Calculated properties

Calculations on the reaction O-H* + AlMe2Cl → O-AlMeCl* + CH4 (first ligand exchange) on hydroxylated monoclinic HfO2(001), with 7.6 bridging OH per nm² (1.06 nm² cell) with ωB97M-V//r2SCAN+rVV10 (remark: not checked against measurements) yield an energy of adsorption before reaction, with negative values for bound states of -2.32 eV, a reaction energy ΔE, separated reactants → separated products of -3.94 eV, a reaction energy ΔE, separated reactants → adsorbed products (before desorption) of -4.23 eV and an E_des (product) of 0.29 eV. With HSE06-D3(BJ)//r2SCAN+rVV10, we obtain for the reaction NH3(g) → NH2* + H* (dissociative adsorption; NH2 goes to the Si atom and H to the Ge atom) at the two atoms of one dimer (bare Si and bare Ge) on bare Si(001)-2×1 surface (2.36 nm² supercell) (remark: not checked against measurements) an energy of adsorption before reaction, with negative values for bound states of -1.67 eV and an energy change on going from the separated reactants to the product of -1.85 eV. With HSE06-D3(BJ)//r2SCAN+rVV10, we obtain for the reaction GaCl3(g) + H* → GaCl2* + HCl(g) (exchange with a surface group; the molecule's Cl atom bonds to the surface group's H atom, and the rest of the molecule stays on the surface) at a surface Al atom on H-terminated AlN(0001) (three out of four top-layer atoms carry H, 1.00 nm² simulation cell) (remark: not checked against measurements) an energy of adsorption before reaction, with negative values for bound states of -2.34 eV. Calculations on the etch step (*O)3Si(OH) + HCl(g) → (*O)2SiCl(OH) + *OH (HCl breaking the Si-O back bond) on α-cristobalite SiO2(101) with 4.9 single silanols per nm² (1.63 nm² cell) with ωB97M-V//r2SCAN+rVV10 with a CCSD(T) cluster correction (remark: not checked against measurements) yield an energy of adsorption before the reaction step (negative if bound) of -0.31 eV and an energy change from the separated reactants to the product of 0.96 eV. With RPBE//r2SCAN+rVV10, we obtain for the etch step (*Si)2(*SiF)SiF + HCl(g) → (*Si)2SiClF + *SiHF (HCl breaking the Si-Si dimer bond) on (100) silicon with a 2×1 dimer reconstruction and every dimer atom singly F-terminated (cell area 1.18 nm²) (remark: not checked against measurements) an energy change on adsorption of the intact reactant (negative if bound) of 0.16 eV and an E_rxn (product minus isolated reactants) of -0.37 eV. Calculations on the reaction O-ZrCl3* + H2O → O-ZrCl2(OH)* + HCl (co-reactant's ligand exchange; following O-H* + ZrCl4 → O-ZrCl3* + HCl; the grafted Zr is bonded to one O and one OH of the surface) on amorphous InGaZnO4 with 6.9 OH/nm² (1.16 nm² supercell) with rev-vdW-DF2//r2SCAN+rVV10 (remark: not checked against measurements; one patch of a glass that a learned potential made; the reference surface relaxed to a lower form) yield an energy of adsorption before reaction, with negative values for bound states of -0.88 eV and a reaction energy from separated reactants to separated products, best site found of 0.31 eV. Calculations on the reaction H(g) + H* → H2(g) (abstraction by a radical) at a surface N adatom on H-passivated InN(0001) (2×2) surface with N adatoms (1.30 nm² supercell) with HSE06-D3(BJ)//r2SCAN+rVV10 (remark: not checked against measurements) yield an energy of adsorption before reaction, with negative values for bound states of 0.02 eV, a reaction energy ΔE, separated reactants → separated products of 0.33 eV, a reaction energy ΔE, separated reactants → adsorbed products (before desorption) of 0.26 eV and an E_des (product) of 0.07 eV. With HSE06-D3(BJ)//r2SCAN+rVV10, we obtain for the reaction Al(CH3)3(g) → Al(CH3)2* + CH3* (dissociative adsorption) at two neighbouring atoms of a step's edge (bare C and bare C) on otherwise hydrogen-covered (0001) face of 4H-SiC with bilayer steps (2.62 nm² supercell) (remark: not checked against measurements) an energy of adsorption before reaction, with negative values for bound states of -0.62 eV and an energy change on going from the separated reactants to the product of -3.68 eV. With rev-vdW-DF2//r2SCAN+rVV10, we obtain for the reaction O-H* + Hf(NMe2)4 → O-Hf(NMe2)3* + HNMe2 (first ligand exchange) on hydroxylated cubic bixbyite In2O3(111) with 3.4 bridging OH groups per nm² (1.78 nm² supercell) (remark: not checked against measurements) an energy of adsorption before reaction, with negative values for bound states of -1.74 eV, a reaction energy ΔE, separated reactants → separated products of -1.44 eV, a reaction energy from separated reactants to separated products, best site found of -1.71 eV, a reaction energy ΔE, separated reactants → adsorbed products (before desorption) of -1.76 eV and an E_des (product) of 0.33 eV. Calculations on the reaction Hf(NMe2)4 → Hf(NMe2)3* + NMe2* (dissociative adsorption) on bare rutile TiO2(110) (1.15 nm² supercell) with RPBE//r2SCAN+rVV10 (remark: not checked against measurements; charge probably enters the slab's conduction band, so it's sensitive to the k-mesh and method; sensitive to the slab's thickness) yield an energy of adsorption before reaction, with negative values for bound states of 1.47 eV. Calculations on the ligand transfer F* + Si(CH3)3(NMe2) → NMe2* + SiF(CH3)3, which hands NMe2 to a top Al atom (originally bonded to 3 O and 3 F) on surface-fluorinated α-Al2O3(0001), 15.3 F nm⁻² (1.37 nm² supercell) with RPBE//r2SCAN+rVV10 (remark: not checked against measurements) yield an energy of adsorption before the reaction step (negative if bound) of 0.32 eV and an energy change of reaction at infinite separation of reactants and products, using the lowest-energy form of the surface found of 1.57 eV. With r2SCAN+rVV10, we obtain for the reaction O-H* + ZrCp(NMe2)3 → O-Zr(NMe2)3* + CpH (first ligand exchange) on hydroxylated monoclinic ZrO2(-111), with 4.5 bridging OH per nm² (1.33 nm² cell) (remark: not checked against measurements; a more strongly bound state lies off this path) an energy of adsorption before reaction, with negative values for bound states of -1.42 eV. With HSE06-D3(BJ)//r2SCAN+rVV10, we obtain for the reaction Hf-N-H* + SiH2Cl2 → Hf-N-SiH2Cl* + HCl (next cycle's ligand exchange; following N-H* + HfCl4 → N-HfCl3* + HCl and then N-HfCl3* + NH3 → N-HfCl2(NH2)* + HCl and then N-HfCl2(NH2)* + NH3 → N-HfCl(NH2)2* + HCl and then N-HfCl(NH2)2* + NH3 → N-Hf(NH2)3* + HCl; the grafted Hf is bonded to one N and two NH2 of the surface) on β-Si3N4(0001) with mixed NH2 (6.0 per nm²) and NH (6.0 per nm²) termination (1.50 nm² supercell) (remark: not checked against measurements) an energy of adsorption before reaction, with negative values for bound states of -1.90 eV and a reaction energy from separated reactants to separated products, best site found of -0.51 eV. With rev-vdW-DF2//r2SCAN+rVV10, we obtain for the reaction OH* + CF3COOH → O2CCF3* + H2O (surface group's replacement) on hydroxylated β-Ga2O3(010) surface (5.8 terminal OH nm⁻², 5.8 bridging OH nm⁻²) (1.37 nm² supercell) (remark: not checked against measurements) an energy of adsorption before reaction, with negative values for bound states of -0.97 eV, a reaction energy ΔE, separated reactants → separated products of -0.45 eV, a reaction energy from separated reactants to separated products, best site found of -0.55 eV, a reaction energy ΔE, separated reactants → adsorbed products (before desorption) of -1.23 eV and an E_des (product) of 0.78 eV.